At the PBEsol ΔSCF on r2SCAN+rVV10 geometries level, a surface Pd atom (bonded to 9 Pd, and to C of the adsorbate; 0.2 Å above the adsorbate-free surface's top heavy atom; one of 2 alike) beside reacted InMe3 (split into CH3In (on Pd) and 2 × CH3 (on Pd)) on clean Pd(111) surface (θ = 0.95 nm⁻²) (remark: its lab check passed, but had no case like this; other products may be lower) shows a BE(Pd 3d5/2) relative to the Fermi edge with single-line experimental calibration of 335.74 eV and an E$_B$(Pd 3d5/2) − E$_B$(substrate Pd 3d5/2) of 0.65 eV.